{"formula": "Al3NPSb", "sg": "Cm", "xc": "PBEsol", "electronic DOS in a window of about ±0.2 eV centered on the Fermi energy [states/eV per atom]": 0.178}